First-principles data

Cd2Si2AsP3 (C2), P on As's site, in the growth that favours it most by r²SCAN with HSE06 band edges => formation energy with Fermi level in mid gap -0.02 eV
monoclinic terbium oxyhydroxide, (001)-oriented surface, top layer O, then H, from the bulk band edges by r2SCAN (remark: 4f levels left out) => ionization energy 4.87 eV
Heusler Rh2MnGe (Fm-3m), (111) surface, ending in half a plane of Mn over Rh by r2SCAN => surface energy 1.81 J/m²
Mo3S2Se2 (R-3), random mixed crystal by r2SCAN => mean nearest neighbour distances (Mo–S) 2.45 Å, mean nearest neighbour distances (Mo–Se) 2.58 Å